First-principles data

[PET-OMat-S (machine-learned potential)] VFe2SnPb2 (Amm2): bulk modulus B0 = 68 GPa
[HSE06+BSE] Ca2BiAsO6 (Cmc21): binding energy of the first direct exciton = 0.843 eV, n_BSE(589 nm) = 2.094
[r2SCAN] Ta2VRu5 (Pbam), (100) surface, 10.7 Å film: electronic DOS in a window of about ±0.2 eV centered on the Fermi energy = 0.677 states/eV per atom
[HSE12s] SrMg2P2O8 (P-3), (10-11) surface, 7.8 Å film (remark: doubtful: it includes the strain energy of another functional's geometry): surface energy per unit area = 0.48 J/m2
[PBEsol] MgZnIn2Si2N6 (P1): calculated E_gap = 1.81 eV
[PBEsol] V3S4 (C2/m), (110) surface, 9.2 Å film (remark: not the ground state): work function φ = 4.89 eV
[PBEsol] Ta2Ru (Fmmm) (remark: doubtful: the average over energy may be far from the value at the Fermi level itself, and can even change the other way): electronic DOS in a window of about ±0.4 eV centered on the Fermi energy = 0.798 states/eV per atom
[r²SCAN+SOC] SrPd4In6 (I-42m), Ag substituting for Pd, 1 in 12 (remark: doubtful: it includes the strain energy of another functional's geometry): substitution energy = 1.02 eV
[PET-OMAD-S (machine-learned potential)] NiSnSb (R-3m), Bi substituting for Sb, 1 in 8: substitution energy = 0.22 eV
[PBEsol] WAl, thin film exposing the (001) face, t ≈ 11 Å, outermost Al atoms replaced with Ni: mean nearest-neighbour (NN) spacing = 2.570 Å, vertical distance between the top and bottom atoms = 9.083 Å, distance from a substituted site to the nearest host atom in the film = 2.459 Å
[r²SCAN+SOC] epsilon-FeSi-type NiSi, Sn dopant on a Si site (Sn_Si), substitution level 1/16: electronic DOS in a window of about ±0.4 eV centered on the Fermi energy = 0.340 states/eV per atom
[HSE06] Mn2CrGeS6 (R3), neutral interstitial Li (Li_i), supercell of 30 atoms: electronic DOS in a window of about ±0.4 eV centered on the Fermi energy = 0.265 states/eV per atom, electron spin polarization in an energy window around EF = 33.07 %, total spin moment ms of the cell = 33.38 Bohr magnetons, maximum spin magnetic moment on a single atom = 4.278 Bohr magnetons
[SevenNet-0 (machine-learned potential)] NbIr (P4/mmm), Cd dopant on a Nb site (Cd_Nb), substitution level 1/16: substitution energy = 1.00 eV
[PBEsol] La3Cu2Sn2 (Immm), (100) slab, 6.6-Å-thick slab: electronic DOS in a window of about ±0.2 eV centered on the Fermi energy = 1.398 states/eV per atom, maximum spin magnetic moment on a single atom = 0.088 Bohr magnetons
[PBEsol] AgIn2AsSe2 (I-4m2), (100) slab, 4.3-Å-thick slab: electron affinity (EA) = 4.31 eV
[WC] V2ZnN (P63/mmc), neutral N-on-Zn antisite (N_Zn), supercell of 32 atoms: electronic DOS in a window of about ±0.4 eV centered on the Fermi energy = 0.649 states/eV per atom